First-principles data

Q: What does MS-PBEl give for Al4PAs3 (R3m, rhombohedral)?
A: The electron effective mass is 0.33 electron masses.

Q: What does WC give for V2NiPd5 (I4/mmm, tetragonal)?
A: The calculated band gap is 0.0 eV.

Task: estimate the PBEsol result for Zn5Se2Te3 (R3m).
Answer: lowest optical phonon at the zone centre (negative if imaginary) 29.85 cm⁻¹, mean lattice thermal conductivity at 300 K 9.302 W/(m K), lattice thermal conductivity across the c axis at 300 K 10.06 W/(m K) and mean lattice thermal conductivity at 300 K with a single isotope of each element 9.643 W/(m K)

Q: What does HSE06 give for LaScTa2O8 (C2, monoclinic) ((100)-plane biaxial strain: -3%)?
A: The calculated band gap is 5.4 eV.

Task: estimate the r2SCAN result for HfZrLiZn (P4mm).
Answer: density of states within about 0.2 eV of the Fermi level 0.969 states/eV per atom, mean Fermi velocity 2.463 10⁵ m/s, Drude plasma energy (mean over directions) 3.625 eV, Drude plasma energy (in the basal plane) 3.495 eV, Drude plasma energy (along c) 3.873 eV and resistivity times mean free path, ρλ (mean over directions) 12.11 10⁻¹⁶ Ω m²

Task: estimate the r2SCAN0 result for SnGe3Si6 (R3m, rhombohedral) ((0001)-plane biaxial strain: +2.4%).
Answer: calculated smallest direct gap 1.419 eV, energy relative to the unstrained cell 15.79 meV/atom and mean in-plane stress, positive in tension 4.612 GPa

Task: estimate the HISS result for HfPt2Se4Te2 (P-3m1, trigonal).
Answer: calculated band gap 0.0 eV

Q: What does PBEsol give for RuCuAl4 (R-3m)?
A: The density of states within about 0.2 eV of the Fermi level is 0.377 states/eV per atom, the shear modulus (Hill average) is 47.27 GPa, the Young's modulus (Hill average) is 124.2 GPa, the elastic constant C11 is 175.9 GPa, the elastic constant C12 is 79.24 GPa and the elastic constant C13 is 71.91 GPa.